formula & system & method & remark & activation energy E$_{a}$ (reference: reactants adsorbed separately) [eV] \\
\hline
the reaction cyclo[C(CHCH2)CHCHCHCHCH]* + O* → cyclo[C(CHCH)CHCHCHCHCH]* + OH* on Mo(321) & - & optB88-vdW//rev-vdW-DF2 & the same calculation in rev-vdW-DF2 missed its lab check & 1.56 \\
surface reaction H$_{2}$* + Cl* → HCl* + H* on the Si-terminated tetragonal MoSi$_{2}$(112) surface & - & optB88-vdW//rev-vdW-DF2 & the same calculation in rev-vdW-DF2 missed its lab check & 1.24 \\
reaction Ru(EtCp)* + O* → Ru(cyclo[C(CHCH3)CHCHCHCH])* + OH* on Ru(10-11) & - & rev-vdW-DF2 & this method missed its lab check; the barrier may be too low, as DFT didn't follow the whole path & 1.46 \\
reaction Ir(EtCp)(CO)2* + O* → Ir(CO)2* + cyclo[C(CH2CH3)(O)CHCHCHCH]* on Ir(111) & - & r²SCAN+rVV10//rev-vdW-DF2 & the same calculation in rev-vdW-DF2 missed its lab check; the saddle is only one stage's, and another may be higher; a lower path, on which other bonds change too, may exist; a much lower path may exist; DFT didn't follow the whole path & 1.51 \\
reaction CuCl* + BH2* → Cu* + BH2Cl* on Cu(111) & - & RPBE//rev-vdW-DF2 & the saddle is only one stage's, and another may be higher; DFT didn't follow the whole path & 0.14 \\
step in which adsorbed C$_{2}$H$_{5}$ and adsorbed O react to give adsorbed CH$_{3}$CH and adsorbed OH on Rh(111) & - & RPBE//rev-vdW-DF2 & - & 1.44 \\
elementary step AlCl2* + CuI* → AlCl2I* + Cu* on Al-terminated θ-CuAl2(001) & - & r²SCAN+rVV10//rev-vdW-DF2 & the same calculation in rev-vdW-DF2 missed its lab check; the saddle is only one stage's, and another may be higher; DFT didn't follow the whole path & 0.68 \\
the reaction Sc(acac)* + H* → Sc* + Hacac* on Sc/Si-terminated ScSi(010) (axes c < a < b) & Hacac: acetylacetone (enol), acac: acetylacetonate & r²SCAN+rVV10//rev-vdW-DF2 & the same calculation in rev-vdW-DF2 missed its lab check; the program warned about an electronic state; the saddle is only one stage's, and another may be higher; DFT didn't follow the whole path & 3.53 \\